r2SCAN gives an extra He atom in amorphous W2N (in one cell, at the most stable site, with nearby atoms N 2.14, N 2.26, N 2.38, N 2.45, W 2.57, W 2.82, W 2.85, W 2.86, W 2.95, W 3.23, W 3.23, W 3.27 Å away) (remark: a learned potential made the glass) a frequency of the lowest of three localized He vibrations with the host held fixed of 253 cm⁻¹, a median of the three helium vibration frequencies in the frozen-host approximation of 406 cm⁻¹ and a vibration frequency of the stiffest of the three helium modes in a static host of 647 cm⁻¹.